First-principles data

tetragonal Ba2VO4 [I4/mmm], (001) surface plane, t_film = 13.3 Å; HSE06 (remark: doubtful: this k-mesh is coarse for a metal); electron affinity 0.64 eV
cubic PbSe2 (lead diselenide) [Pa-3], (110) surface plane, t_film = 10.1 Å; HSE12; electron affinity 3.05 eV
monoclinic RhSbSe4 [C2/m], atomically thin sheet, 4-layer; HSE06+D3; electron affinity 4.87 eV
monoclinic Rb2TiBr4I2 [C2/m], (010) surface plane, t_film = 15.0 Å; r2SCAN; electron affinity 4.84 eV
orthorhombic Pb5SSe2Te2 [Immm], (001) surface plane, t_film = 11.0 Å; HSE06; electron affinity 3.90 eV
rhombohedral ZrBrCl [R3m], atomically thin sheet, 3-layer; HSE06+D3(BJ) (remark: doubtful); electron affinity 3.64 eV
tetragonal Rb4KF5 [I4/m], (100) surface plane, t_film = 8.8 Å; rev-vdW-DF2; electron affinity 1.27 eV
Cu2InGaSe2Te2 [C2], (100) surface, 8.8 Å film; PBEsol+D3; electron affinity 3.71 eV
CV2, (110) film, about 7 Å thick; TASK; electron affinity 2.23 eV
rhombohedral Pb3Sn2Se5 [R-3m], (11-20) surface plane, t_film = 6.4 Å; HSE06; electron affinity 4.11 eV
monoclinic Zr2Se3Te [C2/m], atomically thin sheet, 2-layer; r²SCAN+D3(BJ); electron affinity 5.10 eV
orthorhombic AgSbS2 (silver antimony sulfide) [Pnma], (100) surface plane, t_film = 9.3 Å; HSE06; electron affinity 4.51 eV